Simulation summary

crystal	symmetry	system	theory	remark	result
amorphous indium-gallium oxide (1:5 In:Ga)	-	O atom (bonded to 1 In and 2 Ga; to 1 In and 3 Ga without the defect; 2.69 Å from the defect) at an O vacancy holding one H (charge +1; as H on metal; the missing O was bonded to 3 Ga; nearest metals Ga at 2.0 Å, Ga at 2.1 Å, Ga at 2.2 Å, In at 3.5 Å and In at 3.7 Å)	LAK on r2SCAN geometries	such values missed their lab check; a learned potential made the glass	¹⁷O quadrupolar coupling constant C_Q 5.37 MHz
SiOC(CH3)(CHC(CH3)(O)) adsorbate on Ir(100)	-	-	optB88-vdW//rev-vdW-DF2	the same calculation in rev-vdW-DF2 missed its lab check	E_form using CH4, H2O, SiH4 and H2 gases as references 1.47 eV
m-HfO2	-	silicon-tungsten pair (Si_Hf–W_Hf), total magnetization (μB): 1 for q = -1, 2 for q = -2, metastable minimum for q = -2	HISS	may be a broken-symmetry spin state; this method missed its lab check	(2-/-) thermodynamic transition level above the valence band edge 5.84 eV; (2-/-) thermodynamic transition level below the conduction band edge 0.74 eV
gas-phase oxygen transfer MoCp(CO)(NO) + N2O → MoOCp(CO)(NO) + N2	-	-	CCSD(T)//ωB97X-D3(BJ) (ωB97X-V for some structures)	the same calculation in ωB97M-V missed its lab check on transition metals' reaction enthalpies	298 K reaction enthalpy -309.9 kJ/mol
HCHO* → CH2* + O* on Rh(111) precovered with 3.0 CH2CHCH2/nm²	-	1.01 nm² surface supercell	harmonic transition-state theory on optB88-vdW//rev-vdW-DF2	the same calculation in rev-vdW-DF2 missed its lab check on clean surfaces' barriers; any barrier to entering the layer is left out	log10 of the reactive sticking coefficient at 300 °C, neglecting site blocking by the layer -4.0
Cu	No. 225	Pb impurity on the (111) surface, unreconstructed vicinal (557) surface, A-type steps, terrace width 12.4 Å, one Pb per 7.6 Å of step length, relative to Pb substituting for a surface Cu atom at the terrace center	DFT (PBEsol)	not checked against measurements; sensitive to the k-mesh	site energy for substitution of a step-edge Cu atom -0.34 eV; relative energy of the solute on a first-layer Cu lattice site at the base of the step 0.43 eV; site energy as a step-attached adatom (extra Cu atom referenced to the bulk) -0.23 eV; relative energy of the adatom-on-terrace configuration (additional Cu atom taken at the bulk energy per atom) 0.40 eV
bare Pt(111) surface	-	surface Pt atom (bonded to H and 9 Pt; level with the adsorbate-free surface's top heavy atom; one of 3 alike) beside reacted SiHCl3 (split into Cl3Si (on Pt) and H (on Pt)), adsorption density 0.94 nm⁻²	r2SCAN ΔSCF on r2SCAN+rVV10 geometries	its lab check passed, but had no case like this; other products may be lower	Pt 4f7/2 BE (vs. EF, one-point calibration to experiment) 70.84 eV; Pt 4f7/2 relative binding energy (substrate line set to zero) -0.22 eV; Pt 4f7/2 XPS shift due to initial-state effects, measured from the substrate's own peak -0.41 eV; screening component of the substrate-referenced platinum 4f7/2 binding-energy shift 0.19 eV
Ga vacancy (V_Ga) near the heterojunction of pseudomorphic Al0.5Ga0.5N with GaN(0001)	-	in GaN, 1.6 Å from interface 2 (GaN (000-1), N face, against Al0.5Ga0.5N), 4 N neighbours	HISS	one site in one model; a metastable level in HSE06; a broken-symmetry spin state; the same calculation in HSE06 missed its lab check	E(+1/0) − EV, with EV of GaN 1.25 eV
isolated N adatom on the fully condensed, siloxane-capped α-quartz SiO2(0001) surface	-	-	r2SCAN+rVV10	the adatom is metastable, as it's lower once it enters or rearranges the surface	nearest O neighbor distance at the minimum-energy binding site 3.14 angstrom; height above the topmost atom of the clean surface at the most stable adsorption site 2.46 angstrom; q_Bader at the most stable adsorption site 0.00 e; magnitude of the Hirshfeld atomic spin population N↑ − N↓ of the adatom at the minimum-energy site 2.95 μB
single Au atom adsorbed on Mo(110) at a biaxial strain of −3%	-	-	DFT (PBEsol)	the same calculation in r2SCAN+rVV10 missed its lab check on metal adatoms	energy of adsorption from the free atom (negative for stable adsorption) -4.045 eV
theta-Al2O3	No. 12	hafnium-silicon pair (Hf_Al–Si_Al), charge +1, spin 1/2, on the Al site with 4 O at a mean 1.77 Å and the Al site with 6 O at a mean 1.93 Å, about Cs symmetry, nucleus: O with 2 Al at 1.76 to 1.81 Å and 1 Hf at 2.04 Å, 2.04 Å from the atom with the most spin, mean of 2 alike	hybrid DFT (HSE06)	this charge is never the stable one	spin-up minus spin-down p occupation in the atom's PAW sphere 0.026 electrons
(010)-oriented β-Ga2O3 with a hydroxylated surface (terminal OH: 5.8 × 10¹⁴ cm⁻², bridging OH: 5.8 × 10¹⁴ cm⁻²)	-	O atom (in CH4GaO; bonded to H and Ga, and to Ga of the surface; accepting an H bond from O) of the adsorbed product of the step O-GaMe2* + H2O → O-GaMe(OH)* + CH4 (earlier: GaMe3 binds at O-H and loses Me as CH4), adsorption density 0.73 nm⁻²	r2SCAN+rVV10	the product may have lower forms	d_O-H 0.96 angstrom; d_O-Ga 1.92 angstrom; adsorbate–substrate bond distance d(O–Ga) 2.09 angstrom; length of the hydrogen bond accepted from oxygen, measured between H and the acceptor 1.84 angstrom; perpendicular height above the outermost heavy atom of the adsorbate-free substrate -0.4 angstrom
gas-phase dissociative ionization e⁻ + YPhCl2 → YPhCl⁺ + Cl + 2 e⁻	-	-	PBE0-D3(BJ)//ωB97X-D3(BJ)	not checked against measurements	0 K thermochemical threshold energy 11.06 eV
4H-CSi	No. 186	magnesium-oxygen pair (Mg_Si–O_i), 4H polytype, charge -1, spin 1/2, on the quasi-cubic site of Si, about Cs symmetry, nucleus: Si with 4 C at 1.85 to 1.89 Å, 4.46 Å from the atom with the most spin, mean of 2 alike	PBEsol on HSE06 geometries	-	net spin within the atom's Voronoi cell 0.009 electrons
WO3 with an amorphous structure	-	reaction W-O + NH3 → W-NH2 + H-O of one molecule with one W-O bond, chosen W–O bond of 1.7 Å (attacked W: 5 O neighbours, leaving O: 1 W neighbours)	rev-vdW-DF2 on r2SCAN+rVV10 geometries	barely checked against measurements; a learned potential made the glass; its cells are open ones, with large voids; probably about 0.2 eV too low, to judge by coupled cluster on molecules; the search is unsure in glasses with a metal; the attacked bond doesn't fully break	transition state energy ETS (referenced to the free gas and pristine glass) 0.66 eV; reaction barrier measured from the molecule's most stable state beside the bond 1.82 eV
a single Al adatom at an A step (with a square microfacet) of Zr(0001)	-	-	transition-state theory on PBEsol	the same calculation in r2SCAN+rVV10 missed its lab check on barriers; only a scale, as the barrier is under 3 kT	terrace hopping rate per path at 25 °C 2.5e+11 s⁻¹; terrace hopping rate per path at 100 °C 4.3e+11 s⁻¹; terrace hopping rate per path at 250 °C 8e+11 s⁻¹; terrace hopping rate per path at 400 °C 1.1e+12 s⁻¹
amorphous indium-gallium oxide (3:1 In:Ga)	-	O atom (bonded to 3 In and 1 Ga; 2.62 Å from the defect) at an O vacancy holding two H (charge +2; as one H on metal and a hydroxyl; the missing O was bonded to 3 In and 1 Ga; nearest metals In at 2.1 Å, Ga at 2.2 Å, In at 2.2 Å, In at 2.5 Å and In at 3.4 Å)	DFT (r2SCAN)	not checked against measurements; a learned potential made the glass; without the cell's charged background, about 0.2 eV higher per unit of positive charge; with the core hole its sign may differ	initial-state ΔBE(O 1s) vs. the O mean in the defect-free film -0.17 eV; O 1s binding energy shift without final-state effects, relative to the same atom in the absence of the defect 0.42 eV
bixbyite In2O3	Ia-3	C on O's site, net spin 1 μB at charge +5 and 0 μB at charge +4, in a metastable form at charge +4	DD-r2SCAN	it has rearranged away from the named sites; one charge is never the lowest (negative U); the same atoms are lower as another defect; an unsure charge correction; from an extrapolated curve; such barriers missed their lab check, and real ones can be far lower	Eb (Marcus), electron capture, q = +5 0.23 eV
antiparallel-stacked MgI2 bilayer (interlayer sliding, AbC AcB → AbC BaC)	-	stacking order: bottom → top, anions: uppercase	optB86b-vdW	not checked against measurements	a (fixed at the monolayer value) 4.146 angstrom; change in the vacuum-to-vacuum electric potential difference, top minus bottom -15.1 mV; magnitude of ΔP_2D/2 on switching (out-of-plane dipole per unit area) 0.067 pC/m; C11 (2D, monolayer) 32.3 N/m; C12 (2D, monolayer) 8.3 N/m
B2Hf	No. 191	nickel diffusing by the vacancy mechanism, Hf-substitutional, in a pair with V_Hf, rich limits at Δμi = 0 or zero vacancy formation energy, whichever is reached first, without other compounds	PBEsol on r2SCAN geometries	the same calculation in r2SCAN missed its lab check; may not be converged with the cell's size; a lower path may be missing; diffusion in real samples may be far faster	diffusion activation energy at the equilibrium vacancy concentration under Hf-rich conditions 9.82 eV; diffusion activation energy at the equilibrium vacancy concentration under B-rich conditions 6.58 eV
SiHCl3* → SiHCl2* + Cl* over RuSi(110) in the CsCl structure type, Ru/Si-terminated, carrying 16.5 Ru/nm²	-	0.97 nm² surface supercell	rev-vdW-DF2	the program warned about an electronic state; the saddle is mainly another motion than the bond's breaking; further bonds break past the saddle	Cl-Si separation at the saddle point for the dissociating bond 2.09 angstrom; ν_imag of the transition state (magnitude, slab frozen) 109 cm-1; Bader charge on the adsorbate in the transition state (net) -0.03 e; ΔE_ZPE‡ for the forward reaction -0.01 eV
wurtzite GaN	P63mc	Cd on Ga's site next to Fe on Ga's site, charge -1, spin 5/2, about Cs symmetry, nucleus: Fe with 4 N at 1.90 to 1.99 Å, part of the defect and with the most spin	hybrid DFT (HSE06)	-	net spin within the atom's Voronoi cell 4.114 electrons; s-orbital spin population in the atom's PAW sphere 0.017 electrons; spin-up minus spin-down p occupation in the atom's PAW sphere 0.090 electrons; d-orbital spin population in the atom's PAW sphere 3.917 electrons
complex between the products RuO(OH)3F and HF of the gas-phase RuO(OH)2F2 + H2O protolysis	-	total electron spin 0	PBE0-D3(BJ)//ωB97X-D3(BJ)	not checked against measurements	298 K enthalpy referenced to the isolated reactants -55.5 kJ/mol
wurtzite AlN	No. 186	hafnium-zinc pair (Hf_Al–Zn_Al), charge +1, spin 1/2, about Cs symmetry, nucleus: Hf with 5 N at 2.02 to 2.94 Å, part of the defect, 4.98 Å from the atom with the most spin	hybrid DFT (HSE06)	the isotropic part lacks core polarization	Hf-177 isotropic HFCC 9.83 MHz; ¹⁷⁷Hf dipolar HFC A_dip (A∥ = A_iso + 2A_dip) 0.98 MHz
amorphous In-Zn oxide (In:Zn = 2:1)	-	O atom (of a hydroxyl; neighbours In at 2.18 Å (which has 5 O), In at 2.30 Å (6 O), In at 2.63 Å (6 O); H at 0.978 Å; 0.98 Å from the defect) at interstitial H (charge +1; as a hydroxyl; nearest metals Zn at 2.7 Å, In at 2.7 Å, In at 2.9 Å, Zn at 3.0 Å and In at 3.2 Å), 1 eV broadening, energy scale calibrated to ZnO's measured peak	r2SCAN with half a core hole	such values missed their lab check; a learned potential made the glass	leading-edge position of the O K-edge XAS at σ_abs = 0.25 Mb 533.16 eV; center of gravity of the O K-edge absorption from 528 to 548 eV 539.37 eV; position of the 1st of 2 absorption peaks at the O K edge 534.7 eV; photon energy of O K-edge absorption peak 2 of 2 539.3 eV
amorphous indium gallium zinc oxide with an atomic ratio of In:Ga:Zn = 3:2:1	-	O atom (bonded to 2 In and 1 Ga; 2.79 Å from the defect) at an O vacancy holding one H (charge -1; as H on metal; the missing O was bonded to 2 In and 1 Ga; nearest metals Ga at 1.9 Å, In at 2.3 Å, In at 2.3 Å, In at 3.3 Å and In at 3.5 Å)	DFT (r2SCAN)	not checked against measurements; a learned potential made the glass; it may ionize in a larger cell; metals trap two of the electrons, and in HSE06 such forms are almost never as stable as charge +1; without the cell's charged background, about 0.2 eV higher per unit of positive charge; with the core hole its sign may differ	initial-state ΔBE(O 1s) vs. the O mean in the defect-free film -0.21 eV; O 1s binding energy shift without final-state effects, relative to the same atom in the absence of the defect 0.12 eV
an intermediate of the gas-phase ligand exchange Cu(acac)2 + Al(C2H5)3 → Cu(C2H5)(acac) + Al(C2H5)2(acac)	-	doublet, with both the old and the new bonds; acac: acetylacetonate	ωB97X-D3(BJ)	-	net spin population (α − β) on the first reactant moiety 0.89
CMo	No. 187	substitutional zinc impurity at the molybdenum site, rich limits from the elemental reference phases or the onset of spontaneous vacancy formation, neglecting secondary compound phases	RPBE on r2SCAN geometries	not checked against measurements	dissolution energy of Zn from bulk Zn (Mo-rich) 4.10 eV; dissolution energy of Zn from bulk Zn (C-rich) 3.73 eV
H:Si(100)-2×1 with both atoms of every dimer singly terminated	-	reaction Si-H* + BEt3 → Si-BEt2* + C2H6 (ligand exchange on a hydrogen-ended surface), 1.18 nm² surface cell	HSE06-D3(BJ)//r2SCAN+rVV10 with a CCSD(T) cluster correction	not checked against measurements	barrier height ΔE‡ referenced to the adsorbed reactant state 1.07 eV; saddle-point energy relative to the reactant asymptote 0.52 eV; activation barrier for the reverse reaction, starting from the adsorbed products 1.06 eV; overall Ea (max. rise from any state to a later state, incl. desorption) 1.07 eV
zinc blende AsGa	-	oxygen-silicon pair (O_As–Si_As), charge -1, spin 1/2, about C1 symmetry, nucleus: O with 3 Ga at 1.98 to 2.04 Å, part of the defect, 3.05 Å from the atom with the most spin	PBEsol on HSE06 geometries	this charge is never the stable one	¹⁷O Fermi contact term -130 MHz; anisotropic ¹⁷O hyperfine coupling constant b (A∥ = a + 2b) -5.17 MHz; ¹⁷O NQCC 6.27 MHz; net spin within the atom's Voronoi cell 0.080 electrons
amorphous indium gallium zinc oxide with an atomic ratio of In:Ga:Zn = 2:1:3	-	O atom (neighbours Zn at 1.94 Å (which has 4 O), Zn at 2.03 Å (4 O), In at 2.10 Å (6 O), Zn at 2.13 Å (4 O)), pristine structure from quench run 2, 1 eV line broadening, absolute energy scale set by the measured peak of ZnO	r2SCAN with a full core hole	such values missed their lab check; a learned potential made the glass	leading-edge position of the O K-edge XAS at σ_abs = 0.25 Mb 531.88 eV; center of gravity of the O K-edge absorption from 528 to 548 eV 538.32 eV; energy position E_max of the only O K-edge XAS maximum 535.0 eV
gas-phase abstraction Ru(cymene)(tmm) + F → Ru(cyclo[C(C(CH3)2)CHCHC(CH3)CHCH])(tmm) + HF	-	cymene: p-cymene, tmm: trimethylenemethane	transition-state theory with Eckart tunneling on PW6B95-D3(BJ)//ωB97X-D3(BJ)	not checked against measurements; in ωB97M-V at 300 °C it's limited by collisions, so only an upper bound; overstated, as the saddle lies below the reactants	log10(k∞/cm³ molecule⁻¹ s⁻¹) at 100 °C -9.3; log10(k∞/cm³ molecule⁻¹ s⁻¹) at 200 °C -9.2; log10(k∞/cm³ molecule⁻¹ s⁻¹) at 300 °C -9.2; log10(k∞/cm³ molecule⁻¹ s⁻¹) at 400 °C -9.2